{"formula": "the gas-phase ion-pair formation e⁻ + SnCl3(OAc) → SnCl3⁻ + OAc⁺ (rearranged) + e⁻", "xc": "PBE0-D3(BJ)//ωB97X-D3(BJ)", "remark": "not checked against measurements", "thermodynamic threshold (T = 0 K) [eV]": 7.25}
{"formula": "the gas-phase dissociative electron attachment e⁻ + RuCl(NH2) → Ru(NH2)⁻ + Cl", "xc": "CCSD(T)//ωB97X-D3(BJ)", "remark": "not checked against measurements; a ground state's spin is unsure", "thermodynamic threshold (T = 0 K) [eV]": 3.27}
{"formula": "dissociative attachment (e + AsS → As⁻ + S, gas phase)", "xc": "ωB97M-V//ωB97X-D3(BJ)", "remark": "not checked against measurements", "thermodynamic threshold (T = 0 K) [eV]": 3.18}
{"formula": "appearance of F⁺ from gaseous Si(GeH3)F3 under electron impact (co-products: Si(GeH3)F2 + 2 e⁻)", "xc": "ωB97M-V//ωB97X-D3(BJ)", "remark": "not checked against measurements", "thermodynamic threshold (T = 0 K) [eV]": 24.23}